Computed values

single-layer SnTe with the SnS-type structure, subjected to -4% biaxial strain, after structural optimization of a polar input geometry by r²SCAN (remark: not checked against measurements) -> lattice parameter (armchair) 4.502 Å, lattice period along the zigzag axis 4.325 Å, thickness measured from the bottom atomic plane to the top atomic plane 3.16 Å, armchair-axis polar displacement δ of the metal atoms 0.077 Å, in-plane component of the 2D polarization 106 pC/m, metal-ion effective charge averaged over its polar off-centering 8.4 e
an SnS-type monolayer of GeS, at -2% strain along the zigzag axis with the other axis held, relaxed from a polar start by DFT-LDA (remark: not checked against measurements) -> lattice parameter (armchair) 3.965 Å, lattice period along the zigzag axis 3.641 Å, thickness measured from the bottom atomic plane to the top atomic plane 2.42 Å, armchair-axis polar displacement δ of the metal atoms 0.312 Å, in-plane component of the 2D polarization 376 pC/m, metal-ion effective charge averaged over its polar off-centering 5.4 e
single-layer GeSe with the SnS-type structure, under +4% uniaxial strain along the zigzag direction, armchair lattice constant fixed, relaxed from a polar initial structure by r²SCAN (remark: not checked against measurements) -> lattice parameter (armchair) 4.753 Å, lattice period along the zigzag axis 3.903 Å, thickness measured from the bottom atomic plane to the top atomic plane 2.59 Å, armchair-axis polar displacement δ of the metal atoms 0.671 Å, in-plane component of the 2D polarization 474 pC/m, metal-ion effective charge averaged over its polar off-centering 4.1 e
an SnS-type monolayer of SnS, at -1% biaxial strain, relaxed from a polar start by DFT-LDA (remark: not checked against measurements; it has no polar well) -> lattice parameter (armchair) 3.988 Å, lattice period along the zigzag axis 3.961 Å, thickness measured from the bottom atomic plane to the top atomic plane 2.97 Å, armchair-axis polar displacement δ of the metal atoms 0.052 Å, σ$_{armchair}$ (2D, tension positive) -0.30 N/m, 2D membrane stress in the zigzag (ZZ) direction (+ tensile, − compressive) -0.44 N/m